magnesium cadmium telluride MgCd4Te5 (space group R3m, no. 160), (11-20) face, MgCd4Te5 termination above MgCd4Te5, from the bulk band edges by r2SCAN+rVV10 → conduction band minimum below the vacuum level 4.19 eV
(213)-oriented TbPS4 surface (space group I4_1/acd, no. 142), S (out of PS) termination above 2 S (out of Tb2S2), S, 2 S, 2 Tb (out of Tb2S2), P (out of PS) and P3S3, from the bulk band edges by r2SCAN (remark: 4f levels left out) → conduction band minimum below the vacuum level 4.15 eV
rubidium gadolinium copper sulfide RbGd2CuS4 (space group Cmcm, no. 63), (100) face, RbGd2CuS4 termination above RbGd2CuS4, from the bulk band edges by r2SCAN → conduction band minimum below the vacuum level 3.11 eV
zinc tantalum oxide ZnTaO3 (space group P-1, no. 2), (010) face, Ta termination above half a plane of O and Zn, from the bulk band edges by r2SCAN → conduction band minimum below the vacuum level 4.60 eV
lead zirconium titanium oxide Pb3ZrTi2O9 (space group Pmm2, no. 25), (100) face, ZrTi2O6 termination above Pb3O3, from the bulk band edges by r2SCAN → conduction band minimum below the vacuum level 2.89 eV
(010)-oriented FeSbO4 surface (space group Cmmm, no. 65), O termination above FeSbO2, from the bulk band edges by r2SCAN+U → conduction band minimum below the vacuum level 5.73 eV
barium nickel fluoride BaNiF6 (space group R-3m, no. 166), (10-10) face, F (out of 3 F) termination above 2 F (out of 3 F) and BaNi, from the bulk band edges by r2SCAN+U → conduction band minimum below the vacuum level 7.09 eV
NaNbN2 (space group R-3m), (0001) surface, ending in half a plane of Na over N, from the bulk band edges by r2SCAN (remark: The ionisation energy lies outside the usual range, so it may be wrong) → conduction band minimum below the vacuum level -0.13 eV